- FeCuPb2Sr2O6 (space group Pnc2): r²SCAN+U density 7.17 g/cm³, energy above competing phases 5 meV/atom
- RhSbAs (space group P21/c): r²SCAN density 8.41 g/cm³, energy above competing phases -24 meV/atom, cohesive energy 4.18 eV/atom; vs lab value: density 8.55 g/cm³ (arsenopyrite, 298 K)
- NaMn5Cl12 (sodium manganese chloride) (space group C2/m): r²SCAN+U+rVV10 density 2.91 g/cm³, energy above competing phases 10 meV/atom
- Li2FeF5 (space group C2/c): r²SCAN+U density 3.27 g/cm³, energy above competing phases 8 meV/atom